Relaxed structures from a DFT study of Ta on Si's site at the Si core of the basal 30° Shockley partial in SiC (P63mc)

They can include metastable forms and reference structures, such as a clean host or a free molecule. Learned potentials proposed many of the starting structures, and made any amorphous part.

The defect in the dipole's cell (C448Si447Ta, charge -1, net moment 2 μB), relaxed in r2SCAN:
896
Lattice="19.1785 -20.1684 -0.681 18.2296 20.1684 0.7312 0 0 12.3107" pbc="T T T"
Si 11.868 0.266 0.044
C 24.369 -2.807 0.141
Si 20.806 -2.2 0.122
Si 26.133 -2.148 0.149
C 15.393 -0.33 0.084
C 17.274 -17.956 0.196
Si 20.837 -17.332 0.197
C 20.889 -5.354 0.232
Si 19.099 -4.729 0.222
C 19.041 -2.834 0.151
Si 15.488 -2.219 0.19
C 15.555 -15.433 0.291
C 20.889 -15.441 0.25
Si 19.115 -14.81 0.263
C 19.142 -12.913 0.293
C 24.503 -12.926 0.312
Si 15.586 -12.289 0.328
Si 20.926 -12.291 0.291
C 15.592 -10.403 0.325
C 20.931 -10.399 0.299
Si 17.368 -9.772 0.301
Si 22.712 -9.764 0.318
C 17.36 -7.879 0.281
C 22.702 -7.863 0.307
Si 15.581 -7.261 0.296
Si 20.915 -7.245 0.276
C 15.559 -5.375 0.268
C 26.256 -5.327 0.324
Si 13.78 -4.756 0.309
Si 24.454 -4.7 0.254
C 13.739 -2.863 0.273
Si 10.249 -2.318 0.335
C 13.808 -12.902 0.368
C 10.257 -10.391 0.428
C 26.287 -10.403 0.378
Si 12.037 -9.776 0.377
Si 28.07 -9.764 0.448
C 12.033 -7.893 0.356
Si 10.253 -7.287 0.417
Si 26.274 -7.221 0.374
C 10.249 -5.414 0.42
C 28.064 -7.85 0.472
Si 8.48 -4.785 0.495
Si 29.915 -4.726 0.498
C 8.487 -2.907 0.534
C 30.005 -2.874 0.473
C 31.691 -5.368 0.596
Si 8.668 0.249 0.59
C 3.225 -2.845 0.667
Si 5.001 -2.221 0.65
Si 31.769 -2.19 0.685
C 5.077 -0.327 0.748
C 31.883 -0.299 0.849
Si 3.328 0.314 0.777
Si 35.425 0.322 0.844
C 3.428 2.203 0.873
Si 7.051 2.788 0.936
Si 30.138 0.342 0.955
C 8.849 2.116 0.987
C 30.21 2.251 1.032
Si 33.741 2.846 0.969
C 7.092 4.686 0.994
Si 5.304 5.338 0.963
Si 7.112 7.862 1.037
Si 28.483 2.96 1.149
Si 10.698 5.298 1.12
Si 32.019 5.374 1.075
C 10.691 7.213 1.121
C 28.49 4.823 1.168
Si 26.712 5.416 1.243
C 26.709 7.296 1.233
Si 12.473 7.855 1.204
Si 28.489 7.902 1.175
C 12.465 9.755 1.214
Si 24.928 10.397 1.228
C 24.93 12.279 1.223
Si 12.48 12.917 1.247
C 24.995 2.253 1.316
C 12.498 4.685 1.256
C 23.181 4.752 1.321
Si 16.078 5.35 1.325
Si 21.405 5.371 1.341
C 16.053 7.245 1.282
C 21.384 7.264 1.309
Si 17.829 7.875 1.303
Si 23.155 7.895 1.284
C 17.82 9.764 1.291
C 23.151 9.775 1.266
Si 14.252 10.388 1.26
Si 19.599 10.398 1.292
C 14.26 12.285 1.282
C 19.607 12.291 1.299
Si 17.831 12.915 1.308
Si 23.161 12.908 1.27
C 17.859 14.804 1.34
C 23.177 14.791 1.3
Si 16.087 15.439 1.341
Si 21.413 15.431 1.337
Si 25.069 0.352 1.432
C 14.34 2.19 1.42
C 19.704 2.216 1.425
Si 12.524 2.787 1.351
Si 17.917 2.837 1.424
Si 23.223 2.863 1.37
C 17.865 4.726 1.356
C 16.144 17.333 1.404
Si 17.929 17.965 1.42
C 23.333 -0.298 1.518
Si 19.804 0.32 1.53
C 18.008 19.86 1.499
C 18.055 -0.321 1.57
Si 14.451 0.299 1.597
C 19.934 -17.958 1.722
Si 18.168 -17.328 1.743
C 16.388 -2.846 1.728
C 21.71 -2.823 1.685
C 26.96 -2.799 1.723
Si 18.144 -2.21 1.68
Si 23.479 -2.184 1.67
C 12.662 -0.351 1.692
C 18.218 -15.438 1.797
Si 16.447 -14.806 1.829
Si 21.793 -14.816 1.798
C 21.82 -12.916 1.828
Si 18.252 -12.291 1.836
Si 23.606 -12.294 1.848
C 18.259 -10.401 1.838
Si 20.038 -9.768 1.835
C 14.694 -7.881 1.845
C 20.028 -7.872 1.818
Si 18.246 -7.253 1.812
C 18.221 -5.365 1.775
C 23.571 -5.336 1.805
Si 16.438 -4.739 1.789
Si 21.773 -4.718 1.765
Si 12.827 -2.234 1.805
C 16.473 -12.912 1.858
Si 12.925 -12.276 1.917
C 12.928 -10.397 1.908
C 23.608 -10.398 1.864
Si 14.702 -9.772 1.867
Si 25.391 -9.76 1.907
C 25.382 -7.852 1.91
Si 12.913 -7.267 1.882
Si 23.593 -7.231 1.851
C 12.893 -5.38 1.865
Si 11.113 -4.759 1.942
Si 27.125 -4.668 1.877
C 11.066 -2.832 1.949
Si 9.365 -9.776 1.976
C 9.363 -7.899 1.962
Si 7.59 -7.277 2.022
Si 28.962 -7.199 2.03
C 7.599 -5.401 2.044
C 28.969 -5.265 2.038
Si 5.84 -4.75 2.105
Si 7.666 -2.259 2.116
Si 32.587 -4.721 2.163
C 5.879 -2.856 2.163
C 32.644 -2.824 2.236
Ta 28.962 -2.284 2.17
Si 2.352 -2.208 2.217
C 7.828 -0.367 2.194
Si 34.441 -2.2 2.271
C 2.424 -0.313 2.294
Si 0.671 0.32 2.318
Si 6.027 0.288 2.276
C 34.528 -0.304 2.372
Si 32.765 0.331 2.416
Si 27.651 0.537 2.364
C 6.128 2.175 2.443
Si 4.345 2.821 2.429
C 29.308 -0.213 2.532
C 32.85 2.221 2.504
C 4.396 4.714 2.487
Si 9.781 2.728 2.617
Si 31.095 2.863 2.575
C 9.792 4.647 2.623
C 31.129 4.755 2.622
Si 8.001 5.311 2.557
C 8.009 7.223 2.582
Si 9.793 7.852 2.65
C 27.613 2.371 2.714
Si 29.372 5.416 2.698
C 29.378 7.296 2.706
C 9.787 9.758 2.675
Si 11.567 10.399 2.743
Si 25.852 2.917 2.827
C 25.825 4.793 2.799
Si 13.395 5.33 2.797
Si 24.055 5.396 2.844
C 13.376 7.232 2.758
C 18.722 7.254 2.849
C 24.043 7.282 2.821
Si 15.155 7.866 2.809
Si 20.495 7.883 2.845
Si 25.819 7.901 2.778
C 15.146 9.757 2.806
C 20.488 9.769 2.829
C 25.816 9.776 2.759
Si 16.928 10.394 2.828
Si 22.264 10.401 2.809
C 11.567 12.309 2.771
C 16.936 12.29 2.842
C 22.27 12.289 2.811
Si 15.157 12.916 2.831
Si 20.498 12.914 2.839
C 11.607 2.136 2.893
C 22.354 2.23 2.928
Si 15.239 2.824 2.947
Si 20.576 2.847 2.95
C 15.191 4.714 2.865
C 20.527 4.736 2.892
Si 18.746 5.36 2.888
C 15.186 14.807 2.864
C 20.521 14.8 2.871
Si 18.754 15.436 2.889
C 18.803 17.329 2.948
C 26.037 -0.244 2.984
Si 22.442 0.334 3.041
C 17.036 2.206 2.972
C 15.401 -0.334 3.128
C 20.693 -0.311 3.088
Si 17.147 0.311 3.085
C 19.04 -2.834 3.234
Si 20.804 -2.199 3.206
Si 26.177 -2.118 3.239
C 17.275 -17.955 3.274
Si 20.838 -17.333 3.272
C 20.89 -15.442 3.327
Si 19.115 -14.81 3.34
C 15.56 -5.376 3.343
C 20.889 -5.354 3.313
Si 19.099 -4.729 3.302
Si 24.463 -4.69 3.345
C 13.74 -2.867 3.33
C 24.399 -2.79 3.259
Si 15.488 -2.222 3.255
Si 11.791 0.256 3.292
C 15.556 -15.432 3.368
C 13.809 -12.9 3.446
C 19.142 -12.913 3.37
C 24.501 -12.923 3.39
Si 15.587 -12.288 3.404
Si 20.926 -12.29 3.368
C 15.593 -10.403 3.4
C 20.931 -10.399 3.377
Si 17.369 -9.772 3.378
Si 22.712 -9.764 3.396
C 12.033 -7.893 3.433
C 17.36 -7.879 3.357
C 22.701 -7.863 3.387
Si 15.581 -7.262 3.374
Si 20.915 -7.244 3.355
C 26.264 -5.311 3.426
Si 13.781 -4.758 3.382
C 10.257 -10.39 3.506
C 26.288 -10.401 3.456
Si 12.037 -9.775 3.453
Si 28.071 -9.762 3.522
C 28.065 -7.846 3.546
Si 10.253 -7.288 3.485
Si 26.276 -7.213 3.461
C 10.248 -5.417 3.491
Si 8.477 -4.791 3.584
C 8.475 -2.917 3.645
Si 10.228 -2.316 3.596
C 31.689 -5.357 3.679
Si 29.92 -4.683 3.653
C 3.225 -2.845 3.738
Si 5.002 -2.221 3.719
Si 31.807 -2.174 3.821
C 5.086 -0.326 3.791
Si 3.332 0.313 3.834
Si 8.594 0.264 3.839
C 30.075 -2.829 3.856
Si 35.429 0.323 3.922
C 3.43 2.203 3.948
C 31.887 -0.282 3.961
Si 30.131 0.39 4.045
Si 7.037 2.804 4.021
Si 33.743 2.847 4.046
Si 5.3 5.344 4.042
C 8.813 2.139 4.083
C 30.219 2.269 4.135
C 7.084 4.696 4.073
Si 7.112 7.862 4.115
C 10.218 -0.506 4.157
Si 28.478 2.928 4.234
C 28.487 4.806 4.25
Si 10.7 5.299 4.194
Si 32.021 5.377 4.154
C 10.691 7.213 4.197
C 12.503 4.689 4.327
Si 26.714 5.413 4.319
C 26.71 7.295 4.311
Si 12.473 7.855 4.28
Si 28.489 7.904 4.253
C 12.466 9.756 4.291
C 23.151 9.776 4.343
Si 14.251 10.39 4.338
Si 24.928 10.398 4.305
C 24.931 12.281 4.299
Si 12.478 12.925 4.326
Si 23.161 12.908 4.345
C 24.995 2.262 4.392
Si 12.537 2.797 4.423
Si 23.224 2.865 4.446
C 17.864 4.725 4.435
C 23.181 4.754 4.399
Si 16.076 5.348 4.404
Si 21.405 5.372 4.418
C 16.053 7.245 4.36
C 21.384 7.265 4.386
Si 17.829 7.875 4.381
Si 23.155 7.895 4.361
C 17.82 9.764 4.369
Si 19.599 10.398 4.37
C 14.258 12.288 4.359
C 19.607 12.291 4.378
Si 17.831 12.915 4.387
C 17.86 14.804 4.419
C 23.177 14.791 4.373
Si 16.088 15.439 4.42
Si 21.413 15.431 4.413
Si 25.108 0.369 4.493
C 14.356 2.192 4.492
C 19.701 2.216 4.504
Si 17.914 2.835 4.503
C 16.145 17.334 4.484
Si 17.931 17.965 4.498
C 23.354 -0.287 4.584
Si 19.793 0.32 4.61
C 18.011 19.86 4.578
C 12.846 -0.366 4.748
C 18.037 -0.32 4.651
Si 14.535 0.298 4.659
C 19.938 -17.959 4.8
Si 18.17 -17.329 4.821
Si 21.776 -4.716 4.845
C 16.377 -2.842 4.807
C 21.715 -2.82 4.766
Si 18.137 -2.209 4.759
Si 23.484 -2.172 4.757
C 18.218 -15.439 4.875
Si 16.448 -14.806 4.907
Si 21.79 -14.812 4.876
C 16.472 -12.911 4.936
C 21.818 -12.914 4.906
Si 18.252 -12.29 4.914
Si 23.606 -12.294 4.927
C 18.259 -10.401 4.916
C 23.609 -10.397 4.942
Si 14.707 -9.778 4.945
Si 20.037 -9.769 4.913
C 14.704 -7.893 4.922
C 20.026 -7.872 4.896
Si 18.243 -7.253 4.89
Si 23.593 -7.231 4.929
C 12.926 -5.419 4.942
C 18.217 -5.364 4.853
C 23.572 -5.337 4.884
Si 16.433 -4.738 4.867
C 27.216 -2.724 4.854
Si 12.871 -2.261 4.879
Si 12.926 -12.275 4.995
C 12.929 -10.395 4.986
Si 25.392 -9.76 4.986
C 9.366 -7.891 5.04
C 25.383 -7.851 4.99
Si 12.929 -7.287 4.96
Si 11.153 -4.838 5.016
Si 27.194 -4.652 4.955
C 11.166 -3.009 5.018
Si 9.367 -9.772 5.054
Si 7.59 -7.279 5.101
Si 28.965 -7.221 5.108
C 7.591 -5.406 5.125
C 28.974 -5.324 5.128
Si 5.831 -4.756 5.183
Si 32.598 -4.718 5.243
C 5.846 -2.87 5.242
Si 7.603 -2.251 5.198
C 32.69 -2.827 5.338
Si 2.36 -2.208 5.295
Si 29.065 -2.134 5.259
C 7.616 -0.357 5.294
Si 34.463 -2.198 5.362
C 2.443 -0.313 5.371
Si 0.68 0.319 5.397
Si 5.93 0.304 5.367
C 29.182 -0.251 5.547
C 34.544 -0.302 5.453
Si 32.789 0.338 5.489
C 6.103 2.189 5.523
Si 4.335 2.832 5.509
C 32.857 2.228 5.587
C 4.39 4.721 5.565
Si 8.003 5.311 5.634
Si 9.8 2.742 5.684
Si 31.105 2.878 5.658
C 9.798 4.654 5.7
C 31.133 4.763 5.703
C 8.009 7.223 5.66
Si 9.793 7.852 5.727
C 27.593 2.374 5.786
Si 29.375 5.42 5.768
C 13.375 7.23 5.837
C 29.379 7.298 5.781
C 9.787 9.758 5.752
C 25.817 9.779 5.836
Si 11.57 10.396 5.821
C 11.571 12.301 5.848
C 10.245 -0.515 5.897
Si 25.839 2.926 5.901
C 15.189 4.713 5.946
C 25.822 4.797 5.879
Si 13.393 5.327 5.878
Si 24.053 5.399 5.922
C 18.722 7.255 5.926
C 24.043 7.284 5.898
Si 15.154 7.866 5.887
Si 20.495 7.883 5.923
Si 25.82 7.902 5.855
C 15.145 9.758 5.883
C 20.488 9.77 5.907
Si 16.928 10.394 5.906
Si 22.265 10.402 5.887
C 16.937 12.289 5.92
C 22.272 12.291 5.889
Si 15.158 12.915 5.908
Si 20.499 12.915 5.917
C 15.191 14.804 5.944
C 20.523 14.802 5.948
C 25.951 -0.282 6.038
C 11.638 2.155 5.953
C 22.356 2.231 6.006
Si 15.235 2.824 6.028
Si 20.577 2.847 6.027
C 20.527 4.736 5.969
Si 18.746 5.36 5.965
Si 18.756 15.437 5.967
C 18.807 17.331 6.027
Si 22.452 0.337 6.109
Si 27.597 0.554 6.147
C 17.033 2.207 6.054
C 15.392 -0.329 6.239
C 20.7 -0.31 6.161
Si 11.868 0.266 6.199
Si 17.142 0.312 6.182
C 19.041 -2.834 6.31
C 24.431 -2.799 6.322
Si 15.486 -2.219 6.345
Si 20.806 -2.199 6.283
Si 26.215 -2.134 6.322
C 17.276 -17.954 6.354
Si 20.837 -17.332 6.352
C 15.556 -15.431 6.449
C 20.89 -15.441 6.405
Si 19.115 -14.809 6.418
C 19.142 -12.913 6.448
Si 20.926 -12.291 6.446
C 17.359 -7.879 6.436
Si 20.914 -7.245 6.432
C 15.559 -5.376 6.423
C 20.889 -5.355 6.39
Si 19.099 -4.729 6.379
Si 24.471 -4.695 6.418
C 13.738 -2.863 6.428
C 13.808 -12.899 6.526
C 24.503 -12.927 6.467
Si 15.587 -12.288 6.484
C 15.593 -10.402 6.481
C 20.931 -10.399 6.455
C 26.288 -10.405 6.534
Si 12.037 -9.775 6.532
Si 17.368 -9.772 6.456
Si 22.712 -9.763 6.473
C 12.033 -7.892 6.511
C 22.701 -7.863 6.464
Si 15.581 -7.261 6.452
Si 26.283 -7.208 6.536
C 26.28 -5.296 6.494
Si 13.779 -4.756 6.465
Si 10.249 -2.318 6.49
C 10.258 -10.391 6.584
Si 28.07 -9.767 6.601
C 28.064 -7.857 6.625
Si 10.253 -7.286 6.572
C 10.249 -5.414 6.576
Si 8.48 -4.785 6.65
Si 29.898 -4.693 6.699
C 8.487 -2.907 6.689
Si 8.668 0.249 6.745
C 31.678 -5.347 6.753
C 3.225 -2.845 6.822
C 29.953 -2.799 6.793
Si 5.001 -2.221 6.805
Si 31.771 -2.189 6.861
C 5.077 -0.327 6.903
Si 3.328 0.314 6.933
C 31.892 -0.294 7.009
Si 35.431 0.325 7.003
C 3.428 2.203 7.028
Si 30.153 0.35 7.087
C 8.849 2.116 7.142
Si 7.051 2.788 7.091
Si 33.745 2.848 7.128
C 7.091 4.686 7.149
Si 5.304 5.338 7.118
C 30.209 2.249 7.195
Si 32.021 5.378 7.234
Si 7.112 7.86 7.193
Si 28.484 2.97 7.305
C 28.492 4.828 7.324
Si 10.698 5.298 7.275
C 10.691 7.213 7.276
Si 28.49 7.902 7.331
C 12.498 4.685 7.411
Si 26.712 5.418 7.398
C 16.053 7.246 7.437
C 26.709 7.297 7.388
Si 12.473 7.855 7.359
Si 23.156 7.895 7.44
C 12.466 9.754 7.368
C 17.82 9.764 7.447
C 23.151 9.775 7.421
Si 14.25 10.391 7.415
Si 19.599 10.398 7.447
Si 24.928 10.397 7.383
C 14.256 12.291 7.437
C 24.931 12.279 7.378
Si 12.474 12.927 7.402
Si 23.161 12.908 7.425
C 24.997 2.252 7.471
Si 12.524 2.787 7.506
Si 23.224 2.864 7.525
C 17.865 4.726 7.512
C 23.182 4.753 7.477
Si 16.077 5.35 7.481
Si 21.405 5.371 7.497
C 21.385 7.264 7.464
Si 17.829 7.876 7.458
C 19.607 12.291 7.455
Si 17.832 12.915 7.464
C 17.861 14.803 7.497
C 23.177 14.791 7.456
Si 16.091 15.439 7.498
Si 21.414 15.431 7.493
Si 25.074 0.35 7.586
C 14.34 2.19 7.575
C 19.703 2.217 7.58
Si 17.916 2.837 7.579
C 16.156 17.333 7.57
Si 17.936 17.965 7.581
C 18.053 -0.321 7.725
C 23.338 -0.297 7.673
Si 19.801 0.321 7.685
C 18.013 19.86 7.657
C 21.723 -2.823 7.838
Si 18.141 -2.21 7.835
Si 23.498 -2.182 7.829
C 12.661 -0.351 7.847
Si 14.45 0.299 7.753
C 19.936 -17.958 7.878
Si 18.17 -17.327 7.9
C 18.219 -5.366 7.929
Si 16.437 -4.739 7.944
Si 21.777 -4.718 7.919
C 16.386 -2.846 7.883
C 27.206 -2.72 7.949
C 18.219 -15.438 7.953
Si 16.449 -14.806 7.985
Si 21.793 -14.816 7.953
C 16.473 -12.912 8.014
C 21.82 -12.916 7.983
Si 18.253 -12.291 7.992
Si 23.607 -12.295 8.004
C 18.259 -10.402 7.994
C 23.609 -10.398 8.018
Si 14.702 -9.772 8.023
Si 20.037 -9.769 7.99
C 14.693 -7.881 8
C 20.026 -7.873 7.973
Si 12.912 -7.267 8.038
Si 18.245 -7.254 7.967
Si 23.594 -7.231 8.005
C 12.893 -5.38 8.021
C 23.576 -5.336 7.959
Si 27.189 -4.653 8.042
Si 12.826 -2.234 7.96
Si 12.926 -12.275 8.074
C 12.927 -10.397 8.063
Si 9.365 -9.776 8.131
Si 25.392 -9.76 8.061
C 9.363 -7.899 8.117
C 25.384 -7.849 8.063
Si 11.113 -4.759 8.098
C 11.066 -2.832 8.104
Si 7.591 -7.277 8.177
Si 28.963 -7.224 8.182
C 7.599 -5.401 8.2
C 28.973 -5.322 8.198
Si 5.841 -4.75 8.26
Si 32.586 -4.72 8.318
C 5.879 -2.857 8.319
Si 7.666 -2.259 8.271
Si 29.055 -2.154 8.304
C 7.829 -0.367 8.349
C 32.646 -2.825 8.397
Si 2.356 -2.208 8.374
Si 34.443 -2.2 8.431
Si 6.027 0.288 8.431
C 2.426 -0.313 8.45
C 34.529 -0.304 8.53
Si 0.673 0.321 8.476
Si 27.634 0.55 8.508
C 29.274 -0.289 8.627
Si 32.768 0.33 8.572
C 6.128 2.175 8.598
Si 4.345 2.82 8.584
C 4.396 4.713 8.642
C 32.851 2.221 8.662
Si 31.097 2.862 8.734
Si 8.001 5.31 8.712
C 8.009 7.221 8.737
Si 9.781 2.728 8.772
C 9.792 4.646 8.778
C 31.129 4.753 8.778
Si 9.793 7.85 8.805
C 9.788 9.754 8.829
C 27.619 2.369 8.867
Si 29.372 5.415 8.857
C 13.376 7.231 8.913
C 29.378 7.295 8.863
Si 25.82 7.901 8.934
C 25.816 9.776 8.915
Si 11.57 10.394 8.898
C 11.57 12.301 8.925
C 11.607 2.136 9.049
Si 25.852 2.916 8.981
C 15.191 4.714 9.02
C 20.527 4.736 9.047
C 25.828 4.791 8.954
Si 13.395 5.33 8.952
Si 18.746 5.36 9.043
Si 24.056 5.395 9
C 18.722 7.255 9.004
C 24.044 7.281 8.976
Si 15.155 7.867 8.964
Si 20.495 7.883 9.001
C 15.145 9.759 8.96
C 20.488 9.769 8.985
Si 16.927 10.394 8.983
Si 22.264 10.401 8.965
C 16.935 12.29 8.998
C 22.271 12.289 8.966
Si 15.155 12.917 8.986
Si 20.499 12.914 8.995
C 15.184 14.808 9.02
C 20.523 14.8 9.026
Si 18.756 15.436 9.045
C 26.047 -0.249 9.139
C 17.036 2.206 9.128
C 22.353 2.23 9.082
Si 15.238 2.825 9.102
Si 20.576 2.847 9.105
C 18.809 17.329 9.106
C 20.692 -0.311 9.24
Si 17.146 0.311 9.24
Si 22.441 0.335 9.193
C 15.4 -0.334 9.283
C 17.275 -17.955 9.43
Si 20.839 -17.332 9.429
C 19.038 -2.834 9.385
C 24.435 -2.79 9.398
Si 15.487 -2.222 9.41
Si 20.802 -2.2 9.355
Si 26.229 -2.122 9.415
Si 11.791 0.256 9.448
C 15.556 -15.432 9.524
C 20.891 -15.442 9.483
Si 19.116 -14.81 9.496
C 19.143 -12.913 9.526
C 24.5 -12.925 9.545
Si 20.926 -12.291 9.524
C 20.931 -10.4 9.532
Si 17.368 -9.773 9.533
C 17.36 -7.879 9.512
C 22.7 -7.866 9.539
Si 15.581 -7.262 9.529
Si 20.914 -7.246 9.509
C 15.56 -5.376 9.498
C 20.887 -5.356 9.464
Si 13.781 -4.758 9.537
Si 19.098 -4.729 9.455
Si 24.472 -4.692 9.494
C 13.739 -2.867 9.485
C 13.809 -12.901 9.601
Si 15.587 -12.289 9.56
C 15.592 -10.403 9.556
C 26.287 -10.407 9.61
Si 12.037 -9.775 9.608
Si 22.712 -9.765 9.55
C 12.033 -7.893 9.588
Si 10.253 -7.288 9.641
Si 26.28 -7.214 9.611
C 10.248 -5.417 9.646
C 26.275 -5.304 9.57
C 10.257 -10.39 9.662
Si 28.069 -9.77 9.677
C 28.062 -7.862 9.699
Si 8.477 -4.791 9.739
C 31.675 -5.351 9.831
Si 29.891 -4.701 9.771
C 8.475 -2.917 9.8
C 29.935 -2.808 9.832
Si 10.229 -2.316 9.751
C 3.227 -2.845 9.895
Si 5.003 -2.221 9.875
Si 31.752 -2.189 9.939
C 5.087 -0.326 9.947
Si 3.333 0.313 9.99
Si 8.594 0.264 9.995
C 31.863 -0.295 10.1
Si 35.428 0.323 10.079
C 3.431 2.203 10.104
Si 30.103 0.351 10.181
C 8.814 2.139 10.238
Si 7.037 2.804 10.176
Si 33.743 2.846 10.203
C 7.084 4.696 10.229
Si 5.3 5.342 10.197
C 10.218 -0.506 10.313
C 30.208 2.241 10.277
Si 10.7 5.298 10.349
Si 32.021 5.375 10.309
Si 7.111 7.859 10.269
Si 28.474 2.92 10.396
C 28.487 4.799 10.406
C 10.691 7.213 10.353
Si 12.473 7.854 10.436
Si 28.489 7.904 10.409
C 12.466 9.753 10.446
C 24.995 2.262 10.543
C 12.503 4.689 10.483
Si 26.714 5.41 10.477
C 16.052 7.245 10.515
C 21.385 7.264 10.541
C 26.71 7.293 10.466
Si 17.829 7.875 10.536
Si 23.156 7.895 10.517
C 17.82 9.764 10.524
C 23.151 9.775 10.498
Si 14.25 10.39 10.493
Si 19.599 10.398 10.525
Si 24.928 10.398 10.46
C 14.255 12.29 10.514
C 19.607 12.291 10.533
C 24.931 12.281 10.455
Si 12.473 12.924 10.48
Si 17.831 12.915 10.542
Si 23.161 12.908 10.5
C 23.178 14.791 10.529
Si 25.107 0.37 10.647
C 14.356 2.192 10.647
Si 12.537 2.797 10.578
Si 23.224 2.865 10.599
C 17.864 4.725 10.59
C 23.181 4.753 10.554
Si 16.076 5.348 10.559
Si 21.405 5.372 10.574
C 17.86 14.803 10.574
Si 16.089 15.439 10.574
Si 21.414 15.431 10.568
C 16.148 17.333 10.638
C 23.352 -0.29 10.731
C 19.701 2.215 10.659
Si 17.914 2.835 10.658
Si 17.933 17.965 10.653
C 18.01 19.86 10.734
C 18.037 -0.32 10.805
Si 14.535 0.298 10.815
Si 19.793 0.319 10.763
C 21.708 -2.822 10.906
Si 18.137 -2.209 10.913
Si 23.475 -2.177 10.89
C 12.846 -0.366 10.903
C 19.938 -17.959 10.955
Si 18.17 -17.33 10.977
C 18.219 -15.439 11.03
Si 21.79 -14.812 11.032
Si 18.243 -7.253 11.045
C 18.217 -5.364 11.007
C 23.569 -5.342 11.028
Si 16.433 -4.738 11.022
Si 21.773 -4.718 10.993
C 16.377 -2.842 10.962
C 27.179 -2.737 11.027
Si 12.872 -2.261 11.034
Si 16.448 -14.806 11.063
C 16.472 -12.911 11.092
C 21.818 -12.914 11.062
Si 18.252 -12.291 11.069
Si 23.605 -12.295 11.082
C 12.928 -10.396 11.141
C 18.259 -10.401 11.071
C 23.607 -10.399 11.097
Si 14.707 -9.778 11.1
Si 20.037 -9.769 11.068
Si 25.391 -9.764 11.137
C 14.704 -7.894 11.078
C 20.026 -7.873 11.051
C 25.381 -7.858 11.136
Si 12.929 -7.287 11.115
Si 23.592 -7.235 11.079
C 12.926 -5.419 11.098
Si 27.178 -4.664 11.12
Si 12.925 -12.276 11.15
Si 9.367 -9.773 11.209
C 9.366 -7.892 11.196
Si 11.153 -4.838 11.172
C 11.166 -3.009 11.174
Si 7.59 -7.279 11.256
Si 28.96 -7.232 11.255
C 7.592 -5.406 11.28
C 28.963 -5.34 11.263
Si 5.831 -4.756 11.339
Si 32.592 -4.724 11.393
C 5.847 -2.87 11.398
Si 7.603 -2.251 11.353
Si 29.018 -2.149 11.351
C 7.617 -0.357 11.449
C 32.662 -2.832 11.458
Si 2.36 -2.208 11.45
Si 34.447 -2.2 11.501
C 2.443 -0.313 11.526
Si 5.931 0.304 11.523
C 34.533 -0.305 11.603
Si 0.679 0.319 11.552
Si 32.774 0.33 11.639
C 29.166 -0.273 11.689
C 6.103 2.189 11.679
C 32.853 2.221 11.736
Si 4.335 2.832 11.665
C 4.39 4.721 11.72
Si 9.8 2.741 11.84
Si 31.099 2.865 11.808
Si 8.003 5.311 11.789
C 8.009 7.222 11.815
C 27.59 2.357 11.941
C 9.798 4.654 11.855
C 31.13 4.755 11.852
Si 29.373 5.416 11.925
C 29.379 7.295 11.936
Si 9.793 7.851 11.883
C 9.787 9.756 11.909
C 25.823 4.794 12.034
Si 13.393 5.327 12.034
C 13.374 7.23 11.992
Si 15.154 7.865 12.042
Si 25.82 7.901 12.01
C 15.145 9.757 12.038
C 25.817 9.778 11.992
Si 11.57 10.393 11.975
Si 22.265 10.402 12.042
C 11.569 12.298 12.003
C 22.271 12.291 12.044
C 10.245 -0.515 12.053
C 11.638 2.155 12.108
Si 25.84 2.921 12.056
C 15.189 4.713 12.101
C 20.527 4.735 12.124
Si 18.747 5.36 12.121
Si 24.053 5.397 12.078
C 18.722 7.254 12.081
C 24.043 7.283 12.054
Si 20.495 7.883 12.078
C 20.488 9.77 12.062
Si 16.927 10.393 12.061
C 16.936 12.289 12.075
Si 15.157 12.914 12.063
Si 20.499 12.915 12.072
C 15.188 14.804 12.096
C 20.523 14.801 12.103
Si 18.755 15.437 12.122
C 25.934 -0.283 12.192
C 17.034 2.206 12.21
C 22.357 2.229 12.16
Si 15.235 2.823 12.183
Si 20.578 2.846 12.182
C 18.807 17.331 12.182
C 20.7 -0.312 12.314
Si 17.143 0.311 12.338
Si 22.453 0.334 12.262
Si 27.594 0.531 12.321
